Computed values

fluorinated m-HfO2 (001) surface, bridging F density 7.6 nm⁻², following replacement of 2.8 O nm⁻² at 2 F per O, 1.05 nm² cell; r2SCAN+rVV10 (remark: a rebuilt layer, which a real surface needn't reach; from a provisional projection; the starting surface has a lower form); mean ICOHP of the intact back bonds to F, O before the modification (surface Hf bonded to 1 F of the added atoms) -4.18 eV; mean ICOHP of the intact back bonds to F, O after the modification (surface Hf bonded to 1 F of the added atoms) -4.46 eV
fluorine-terminated rutile SnO2(110) (terminal F: 4.7 nm⁻², bridging F: 4.7 nm⁻²) after O → 2 F substitution at 4.7 sites/nm², 1.29 nm² cell; r2SCAN+rVV10 (remark: a rebuilt layer, which a real surface needn't reach; from a provisional projection; sensitive to the slab's thickness); mean ICOHP of the intact back bonds to F, O before the modification (lifted surface Sn bonded to 2 F of the added atoms) -4.30 eV; mean ICOHP of the intact back bonds to F, O after the modification (lifted surface Sn bonded to 2 F of the added atoms) -3.90 eV
rearranged fluorinated wurtzite ZnO(10-10) with surface F, after 1.5 O/nm² are each replaced by 2 F, 1.34 nm² cell; r2SCAN+rVV10 (remark: a rebuilt layer, which a real surface needn't reach; from a provisional projection); mean ICOHP of the intact back bonds to F, O before the modification (surface Zn bonded to 1 F of the added atoms) -1.70 eV; mean ICOHP of the intact back bonds to F, O after the modification (surface Zn bonded to 1 F of the added atoms) -1.65 eV
rearranged F-bearing amorphous Al2O3 surface at an adsorbed HF coverage of 3.6 nm⁻², 1.11 nm² cell; r2SCAN+rVV10 (remark: a rebuilt layer, which a real surface needn't reach; from a provisional projection; one patch of a glass that a learned potential made); mean ICOHP of the intact back bonds to F, O before the modification (surface Al bonded to 2 F of the added atoms) -5.34 eV; mean ICOHP of the intact back bonds to F, O after the modification (surface Al bonded to 2 F of the added atoms) -5.52 eV
rearranged form of fluorinated β-Ga2O3(010), with terminal F and bridging F, after replacing 4.4 O per nm² by 2 F each, 1.37 nm² cell; r2SCAN+rVV10 (remark: a rebuilt layer, which a real surface needn't reach; from a provisional projection); mean ICOHP of the intact back bonds to F, O before the modification (surface Ga bonded to 1 F of the added atoms) -4.65 eV; mean ICOHP of the intact back bonds to F, O after the modification (surface Ga bonded to 1 F of the added atoms) -4.83 eV